Simulation summary

SnS₂/CuBiP₂S₆ heterostructure (monolayer on polar monolayer), √3×√3 on 1×1 cells, rotated by 30°, the polar layer strained to fit
functional: r2SCAN+rVV10
remark: not checked against measurements
CuBiP₂S₆ layer biaxial strain: 1.29 %
magnitude of the electrostatic potential difference between the vacua on either side of a lone CuBiP₂S₆ layer on this lattice: 0.279 V
SnS₂ layer biaxial strain: 0.00 %